Simulation summary

* α-cristobalite SiO₂(101) with 4.9 Q³ silanols/nm², surface O atom (bonded to Si, and to Hf of the adsorbate; 0.3 Å below the adsorbate-free surface's top heavy atom) beside the adsorbed product of the step O-HfI3* + H2S → O-HfI2(SH)* + HI (earlier: HfI4 binds at O-H and loses I as HI), adsorption density 0.61 nm⁻²: PBEsol ΔSCF on r2SCAN+rVV10 geometries (remark: its lab check passed, but had no case like this; the product may have lower forms) binding energy Eb of the oxygen 1s level with respect to the vacuum level of the surface without adsorbates (calibrated to one measured line) 537.12 eV, binding energy offset of the oxygen 1s photoemission peak from the substrate's own peak -0.82 eV
* HfO₂ (amorphous, 6.7 surface OH per nm²), O atom (in Cl2HHfO; bonded to H and Hf, and to Hf of the surface; accepting an H bond from O) of the adsorbed product of the step O-HfCl3* + H2O → O-HfCl2(OH)* + HCl (earlier: HfCl4 binds at O-H and loses Cl as HCl), adsorption density 0.84 nm⁻²: PBEsol ΔSCF on r2SCAN+rVV10 geometries (remark: its lab check passed, but had no case like this; one small patch, and a learned potential made the glass; the product may have lower forms) binding energy Eb of the oxygen 1s level with respect to the vacuum level of the surface without adsorbates (calibrated to one measured line) 536.46 eV, binding energy offset of the oxygen 1s photoemission peak from the substrate's own peak 1.95 eV
* Al₂O₃ (amorphous, 7.2 surface OH per nm²), surface O atom (bonded to H and 2 Al; donating an H bond to O; 2.5 Å below the adsorbate-free surface's top heavy atom) beside intact adsorbed BH3, adsorption density 0.90 nm⁻²: HSE06 ΔSCF on r2SCAN+rVV10 geometries (remark: its lab check passed, but had no case like this; one small patch, and a learned potential made the glass; the surface is metastable, as it has a lower form; a bond of the surface opens) binding energy Eb of the oxygen 1s level with respect to the vacuum level of the surface without adsorbates (calibrated to one measured line) 538.05 eV, binding energy offset of the oxygen 1s photoemission peak from the substrate's own peak 2.06 eV